Within PBEsol+DMFT, Pd₇Co (space group Fm3̄m, #225) (using the CoFe₇ cell parameters) is found to have a largest lasting moment of a d shell in the paramagnet of 1.815 μB and a largest instantaneous moment of a d shell of 1.958 μB.
Ni₂Pb₃O₅ (space group Cmmm, #65) was studied in PBEsol+DMFT, where its largest lasting moment of a d shell in the paramagnet equals 1.764 μB and its largest instantaneous moment of a d shell equals 1.842 μB.
Within PBEsol+DMFT, NiCr₅Se₈ (space group P2/m, #10) (using the Cr₅NiS₈ cell parameters) is found to have a largest lasting moment of a d shell in the paramagnet of 3.079 μB and a largest instantaneous moment of a d shell of 3.351 μB.
Fe₂CoSe₄ (space group C2/m, #12) was studied in PBEsol+DMFT, where its largest lasting moment of a d shell in the paramagnet equals 0.826 μB, its largest instantaneous moment of a d shell equals 1.886 μB and its mass enhancement of the quasiparticles equals 1.855.
D019 GaFe₃ (ε_biax = -3% in the (0001) plane, all other strains zero) was studied in PBEsol+DMFT, where its largest lasting moment of a d shell in the paramagnet equals 1.263 μB, its largest instantaneous moment of a d shell equals 2.080 μB and its mass enhancement of the quasiparticles equals 3.245.
CoTi (space group Pm3̄m, #221) (-2.4% uniaxial strain parallel to [111]) was studied in PBEsol+DMFT, where its largest lasting moment of a d shell in the paramagnet equals 0.400 μB, its largest instantaneous moment of a d shell equals 1.624 μB and its mass enhancement of the quasiparticles equals 1.567.
Within PBEsol+DMFT, CrCdSi₄O₁₀ (space group P4/ncc, #130) (using the MgCrSi₄O₁₀ cell parameters) is found to have a largest lasting moment of a d shell in the paramagnet of 3.885 μB and a largest instantaneous moment of a d shell of 3.945 μB.
Within PBEsol+DMFT, LuRh2Ni (space group P4/mmm) is found to have a largest lasting moment of a d shell in the paramagnet of 0.224 μB, a largest instantaneous moment of a d shell of 1.209 μB and a mass enhancement of the quasiparticles of 1.412.
Fe3Pd2Ni (space group Imma) was studied in PBEsol+DMFT, where its largest lasting moment of a d shell in the paramagnet equals 2.683 μB and its largest instantaneous moment of a d shell equals 2.854 μB.
Within PBEsol+DMFT, Au₅Co (space group P4/mmm, #123) is found to have a largest lasting moment of a d shell in the paramagnet of 1.798 μB and a largest instantaneous moment of a d shell of 1.946 μB.
Fe₄VHf₃ (space group P4/mmm, #123) was studied in PBEsol+DMFT, where its largest lasting moment of a d shell in the paramagnet equals 0.504 μB, its largest instantaneous moment of a d shell equals 1.890 μB and its mass enhancement of the quasiparticles equals 1.612.
Within PBEsol+DMFT, Pt₂RhRu₃ (space group P3m1, #156) is found to have a largest lasting moment of a d shell in the paramagnet of 0.145 μB, a largest instantaneous moment of a d shell of 1.597 μB and a mass enhancement of the quasiparticles of 1.130.
Ti3CrSi4 (space group R-3m) was studied in PBEsol+DMFT, where its largest lasting moment of a d shell in the paramagnet equals 0.382 μB, its largest instantaneous moment of a d shell equals 1.972 μB and its mass enhancement of the quasiparticles equals 1.249.
Cu₃MoTi₄ (space group P4/mmm, #123) (-1.6% uniaxial strain parallel to [100]) was studied in PBEsol+DMFT, where its largest lasting moment of a d shell in the paramagnet equals 0.612 μB, its largest instantaneous moment of a d shell equals 1.752 μB and its mass enhancement of the quasiparticles equals 1.447.
Within PBEsol+DMFT, SnZnMn₆N₂ (space group P4/mmm, #123) (using the Mn₆ZnGeN₂ cell parameters) is found to have a largest lasting moment of a d shell in the paramagnet of 1.335 μB, a largest instantaneous moment of a d shell of 2.326 μB and a mass enhancement of the quasiparticles of 3.076.
Mn2Fe5Ni3 (space group P2/m) was studied in PBEsol+DMFT, where its largest lasting moment of a d shell in the paramagnet equals 1.949 μB and its largest instantaneous moment of a d shell equals 2.436 μB.
Within PBEsol+DMFT, TiSb₃P (space group Pm, #6) (+1% uniaxial strain parallel to [010]) is found to have a largest lasting moment of a d shell in the paramagnet of 0.303 μB, a largest instantaneous moment of a d shell of 1.662 μB and a mass enhancement of the quasiparticles of 1.206.
CuS₂C₂O₆Cl₆ (space group P1̄, #2) was studied in PBEsol+DMFT, where its largest lasting moment of a d shell in the paramagnet equals 0.963 μB and its largest instantaneous moment of a d shell equals 0.987 μB.
Within PBEsol+DMFT, Mn₂LaSi₂N (space group Cmmm, #65) is found to have a largest lasting moment of a d shell in the paramagnet of 2.014 μB and a largest instantaneous moment of a d shell of 2.608 μB.
ordered VS₀.₈Se₁.₂ (space group P3m1, #156) (using the Sn₅S₄Se₆ cell parameters) was studied in PBEsol+DMFT, where its largest lasting moment of a d shell in the paramagnet equals 1.449 μB, its largest instantaneous moment of a d shell equals 2.145 μB and its mass enhancement of the quasiparticles equals 2.433.
Pd₆RhMn (space group P4/mmm, #123) was studied in PBEsol+DMFT, where its largest lasting moment of a d shell in the paramagnet equals 4.111 μB and its largest instantaneous moment of a d shell equals 4.189 μB.
Within PBEsol+DMFT, Al₃Cu₂NiHfSc₂ (space group Amm2, #38) is found to have a largest lasting moment of a d shell in the paramagnet of 0.029 μB, a largest instantaneous moment of a d shell of 0.968 μB and a mass enhancement of the quasiparticles of 1.019.
Ni₃Ta (space group Pmmn, #59) (-2% uniaxial strain parallel to [100]) was studied in PBEsol+DMFT, where its largest lasting moment of a d shell in the paramagnet equals 0.067 μB, its largest instantaneous moment of a d shell equals 1.035 μB and its mass enhancement of the quasiparticles equals 1.257.
Within PBEsol+DMFT, CuIrO₄ (space group Cmmm, #65) (remark: doubtful: the run may have ended in a false, metastable or unconverged electronic or spin state) is found to have a largest lasting moment of a d shell in the paramagnet of 0.000 μB, a largest instantaneous moment of a d shell of 0.360 μB and a mass enhancement of the quasiparticles of 1.001.